We ran ωB97M-V/SMD//B3LYP-D4 with 12 explicit outer waters on [Pb(SO4)(OH)(H2O)3]⁻(aq) (square pyramidal, singlet, ligand bound by 1 sulfuryl O; ligand, in any protonation state: sulfate) and found that its total IAO charge on the outer water molecules is -0.36 e.

When aqueous [Ce(C3H2O4)2(H2O)4]⁻ (square antiprismatic, doublet, ligand bound by 4 carboxyl O; ligand, in any protonation state: malonate) is calculated with ωB97M-V/SMD//B3LYP-D4 with 12 explicit outer waters, the total IAO charge on the outer water molecules is -0.31 e.